Task: estimate the ωB97M-V/C-PCM//B3LYP-D4 result for Si–O bond cleavage in the low-k organosilicate cluster model Si(OSiH3)(CH3)2–OSiH3 by two HF molecules in aqueous solution (direct mechanism with no adduct intermediate, 3 additional explicit waters, preformed etchant complex at 1 mol/L) (remark: this method missed its lab check).
Answer: Gibbs energy of the reactant complex relative to the separated reactants (25 °C) 36.5 kJ/mol, Gibbs energy of the transition state relative to the separated reactants (Si-F forms, Si-O breaks and 5 H transfers, 25 °C) 88.9 kJ/mol and Gibbs energy of the product complex relative to the separated reactants (25 °C) 27.1 kJ/mol

Q: What does RPBE on rescaled r²SCAN geometries give for one I atom captured by the Si monovacancy in ruthenium monosilicide (Pm-3m, No. 221) (I coordinated by 8 Ru and 6 Si, vacancy formation energy included, I referenced to I2 gas and removed Si to elemental Si) (remark: not checked against measurements)?
A: The solution energy (without zero-point energy) is 6.13 eV and the solution energy (with zero-point energy from r2SCAN) is 6.15 eV.

Task: estimate the HSE06 result for the point defect Ru_Al in aluminum nitride (charge 0, spin 1/2, about C1 symmetry, nucleus: Ru with 4 N at 2.01 to 2.10 Å, part of the defect and with the most spin).
Answer: net spin on the atom (in its Voronoi cell) 0.698 electrons, net s spin on the atom (in its PAW sphere) 0.002 electrons, net p spin on the atom (in its PAW sphere) 0.024 electrons and net d spin on the atom (in its PAW sphere) 0.602 electrons

Task: estimate the HSE06-D3(BJ)//r²SCAN+rVV10 result for the etch step (*Ge)GeF3 + H(g) → *Ge• + GeHF3(g) (H• breaking the last Ge-Ge back bond; once the site has reacted with 2 F2) on Ge(110) with a full layer of F, one on each top Ge atom (surface area of 1.36 nm² per cell) (remark: this method missed its lab check on barriers; a barrierless path may exist; other bonds change too; semilocal DFT tends to lower or remove radicals' barriers).
Answer: overall barrier (largest rise from any state to a later one, desorption included) 0.62 eV

Q: What does HSE06-D3(BJ)//r²SCAN+rVV10 give for the reaction N-H* + N-Ti(NMe2)3* → (N)2Ti(NMe2)2* + HNMe2 (later ligand exchange; following N-H* + Ti(NMe2)4 → N-Ti(NMe2)3* + HNMe2; the grafted Ti is bonded to one NH of the surface) on β-Si3N4(0001) with respective NH2 and NH surface densities of 6.0 and 6.0 nm⁻² (in-plane supercell area of 1.50 nm²)?
A: The calculated gap of the thin slab with its surface states (before the step) is 3.93 eV, the highest occupied level of the slab (before the step, relative to vacuum) is -4.82 eV, the lowest unoccupied level of the slab (before the step, relative to vacuum) is -0.89 eV and the calculated gap of the thin slab with its surface states (at the transition state) is 3.60 eV.

Q: What does HSE06 on r²SCAN geometries give for cubic BN (F-43m) with Sn on 6.25% of the B sites (5.3×10²¹ cm⁻³) (periodic array of neutral dopants, at the undoped r2SCAN lattice, no spin-orbit coupling) (remark: this method missed its lab check)?
A: The optical effective mass of the electrons is 0.531 m_e and the unscreened plasma energy is 3.72 eV.

Q: What does RPBE//rev-vdW-DF2 give for CH3CH2OH* → CH2CH2OH* + H* on Ru(0001) with 1.9 chd per nm² (1.59 nm² cell, chd: 1,3-cyclohexadiene) (remark: any barrier to entering the layer is left out)?
A: The energy of the transition state relative to the gas-phase reactant is 1.36 eV.

Q: What does r²SCAN-D4/SMD//B3LYP-D4 with 12 explicit outer waters give for the conversion of [Hf(OH)4(H2O)2] to [Hf(C8H4O4)(OH)2(H2O)3] in water with uptake of C8H6O4 and release of H2O (ligand, in any protonation state: phthalate) (remark: not checked against measurements, and ωB97M-V/SMD's mean absolute error on binding constants is 2.5 log units)?
A: The log10 of the equilibrium constant at 25 °C is 5.5.

Task: estimate the optB88-vdW//rev-vdW-DF2 result for the reaction H2O* → OH* + H* on Rh(211) precovered with 1.7 acac per nm² (1.78 nm² cell, acac: acetylacetonate) (remark: not checked against measurements).
Answer: reaction energy (each species adsorbed separately) -0.24 eV

Task: estimate the PBE0-D3(BJ)//ωB97X-D3(BJ) result for gaseous CoCp(SMe2)⁺ (quartet, cation of: (cyclopentadienyl)(dimethyl sulfide)cobalt) (remark: the doublet is spin-contaminated, so the true gap may differ much).
Answer: electronic energy of the doublet relative to the quartet 0.52 eV

Task: estimate the PBEsol ΔSCF on r²SCAN+rVV10 geometries result for a C atom (in a molecule with no bond to the surface; bonded to 2 O and C) of intact adsorbed tBuCOOH on trimethylsilylated α-cristobalite SiO2(101) (2.4 OSiMe3/nm², 2.4 OH/nm²) (coverage 0.61 × 10¹⁴ cm⁻²) (remark: its lab check passed, but had no case like this; one of several forms of this termination; at best metastable, as a reacted form is lower).
Answer: core-level C 1s binding energy (from the vacuum level of the adsorbate-free surface, calibrated to one measured line) 293.58 eV

Q: What does r²SCAN+rVV10 give for a surface O atom (bonded to H and Zr, and to Al of the adsorbate; 0.8 Å above the adsorbate-free surface's top heavy atom) beside intact adsorbed AlCl3 on hydroxylated monoclinic ZrO2(-111) surface (4.5 bridging OH/nm²) (coverage 0.75 × 10¹⁴ cm⁻²) (remark: a bond of the surface opens)?
A: The bond length O-H is 0.96 Å, the bond length O-Zr is 2.15 Å and the bond length O-Al (to the adsorbate) is 1.80 Å.

Q: What does RPBE ΔSCF on r²SCAN+rVV10 geometries give for a surface W atom (bonded to 10 W, and to Cl of the adsorbate; level with the adsorbate-free surface's top heavy atom; one of 3 alike) beside the adsorbed product of the step AlCl3 → AlCl2* + Cl* on clean W(110) (coverage 0.88 × 10¹⁴ cm⁻²) (remark: its lab check passed, but had no case like this; the product may have lower forms)?
A: The core-level W 4f7/2 binding energy (from the Fermi level, calibrated to one measured line) is 31.24 eV and the core-level W 4f7/2 binding-energy shift (relative to the substrate's own line) is -0.15 eV.

Task: estimate the PBEsol result for Br randomly substituted for Al in aluminum (Fm-3m, No. 225) (5.8 defects per 100 lattice sites) (remark: the lattice partly rebuilt itself on relaxing; a cell changed shape, which a film might not allow).
Answer: root-mean-square displacement of the atoms from their lattice sites 0.46 Å and largest principal strain against the perfect crystal at equal volume (in any cell, uncertain by up to 2 points) 8.8 %

Task: estimate the ωB97X-D3(BJ) result for the reactant complex of the gas-phase ligand exchange Hf(N(CH3)2)3Cp + AlH3 → HfH(N(CH3)2)3 + AlH2Cp (multiplicity = 1).
Answer: Hf-C distance (bond that the reaction breaks) 2.49 Å, Hf-C Mayer bond order (bond that the reaction breaks) 1.81, Al-H distance (bond that the reaction breaks) 1.66 Å, Al-H Mayer bond order (bond that the reaction breaks) 0.58, Hf-H distance (bond that the reaction forms) 2.11 Å and Hf-H Mayer bond order (bond that the reaction forms) 0.36

Task: estimate the PBE0-D3(BJ)//ωB97X-D3(BJ) result for the reactant complex of the gas-phase abstraction Mo((CH3)3CN)2(N(CH3)2)2 + H → Mo((CH3)3CN)2(CH3NCH2)(N(CH3)2) + H2 (doublet) (remark: not checked against measurements).
Answer: enthalpy at 298 K relative to the separated reactants -3.5 kJ/mol

Task: estimate the G0W0@ωB97X-D3(BJ)//ωB97X-D3(BJ) result for gaseous Se(tBu)2 (name: bis(tert-butyl)selenium).
Answer: binding energy of occupied level 1 (counted from the highest, with levels of like energy grouped) 7.9 eV, binding energy of occupied level 2 (counted from the highest, with levels of like energy grouped) 9.8 eV, binding energy of occupied level 3 (counted from the highest, with levels of like energy grouped) 10.4 eV, binding energy of occupied level 4 (counted from the highest, with levels of like energy grouped) 12.0 eV, binding energy of occupied level 5 (counted from the highest, with levels of like energy grouped) 12.2 eV and binding energy of occupied level 6 (counted from the highest, with levels of like energy grouped) 13.2 eV

Q: What does harmonic transition-state theory on RPBE//rev-vdW-DF2 give for the reaction Zr(CH2)(CH3)* → Zr(CH3)* + CH2* on Al-terminated D0₂₃-ZrAl3(110) (remark: the saddle has no imaginary mode on a rigid slab)?
A: The log10 of the forward rate constant in s⁻¹ (200 °C) is 3.4, the log10 of the forward rate constant in s⁻¹ (300 °C) is 5.0, the log10 of the forward rate constant in s⁻¹ (400 °C) is 6.2 and the log10 of the backward rate constant in s⁻¹ (300 °C, per site at unit coverages) is 2.1.

Q: What does HSE06 on r²SCAN+rVV10 geometries give for a N vacancy at the 180° domain wall on (11-20) in wurtzite GaN (armchair IDB with a defect of charge +1 per 114 Å² of wall, coherent flat-wall migration) (remark: not checked against measurements; uncorrected for its images' field, which can attract the wall)?
A: The barrier for the wall to step through the defect (easier direction) is 1.993 eV, the barrier for the wall to step through the defect (harder direction) is 1.993 eV, the highest overall climb for the wall to pass the defect (easier direction) is 2.544 eV and the highest overall climb for the wall to pass the defect (harder direction) is 2.544 eV.

Task: estimate the HSE06 result for a Ge atom (bonded to 3 Ge at 2.49 to 2.58 Å; 0.0 Å from the defect's centre; 1.4 Å into the Ge from the interface) at a Ge dangling bond (backed by three Ge) (charge 0; spin moment 1 μB; 1.4 Å into the Ge from the interface) in a stack of GeO2 on (001) germanium (remark: one small model of the interface).
Answer: intrinsic-atomic-orbital (IAO) charge of Ge (ground state) 0.12 e

Task: estimate the ωB97M-V/SMD//B3LYP-D4 result for the aqueous cleavage of the Ti-O bond of Ti(OSiH3)2(OH)-OSiH3 (a cluster model of a silicate of Ti) by F⁻ (3 further explicit waters, etchant at 1 mol/L, a path on which the metal first binds the new group) (remark: this method missed its lab check; the metal has fewer neighbors than in many solids, so may react far more easily than its film; the metal may hold too few waters; ωB97M-V's barriers on metals are below measured ones; forms with a further bridge, which can be much lower, were left out).
Answer: Gibbs energy barrier at 25 °C (largest rise from the reactants or any minimum reached first) 41.2 kJ/mol and log10 of the Eyring rate per bond in s⁻¹ (25 °C, 1 mol/L of etchant) 5.6

Q: What does r²SCAN give for the (Y_Hf + C_O) complex in ordered Hf0.5Zr0.5O2 (Pc, No. 7) (orthorhombic (polar), (001) planes occupied alternately by Hf and Zr, defect charge +1, O site with CN = 3, C1 local symmetry)?
A: The mean distance from C to 2 O neighbours (for the defect's C) is 1.501 Å and the net spin moment is 0 μB.

Task: estimate the r²SCAN result for an O atom (bonded to 2 Ga and 1 Zn; 2.88 Å from the defect) at an O vacancy (charge 0; the missing O was bonded to 3 Ga; nearest metals Ga at 1.5 Å, Ga at 1.6 Å, Ga at 2.1 Å, Ga at 3.6 Å and Ga at 3.7 Å) in gallium zinc oxide (amorphous, 5 Ga per 1 Zn) (remark: not checked against measurements; a learned potential made the glass; with the core hole its sign may differ).
Answer: initial-state O 1s binding-energy shift (relative to its element's mean in the defect-free film) -0.04 eV and initial-state O 1s binding-energy shift (relative to the same atom without the defect) -0.27 eV

Task: estimate the LAK ΔSCF on r²SCAN geometries result for a Ga atom (with a share of the trapped electrons; neighbours O at 1.91, 1.92 and 1.93 Å; nearest metal Ga at 2.57 Å; 1.44 Å from the defect) at an O vacancy (charge 0; the missing O was bonded to 1 In and 2 Ga; nearest metals Ga at 1.4 Å, Ga at 1.5 Å, In at 3.3 Å, In at 3.4 Å and Ga at 3.5 Å) in amorphous In-Ga-Zn oxide (In:Ga:Zn = 1:2:1) (remark: not checked against measurements; a learned potential made the glass; includes a lasting rearrangement of the glass).
Answer: core-level Ga 2p binding-energy shift (relative to its element's mean in the defect-free film) -0.23 eV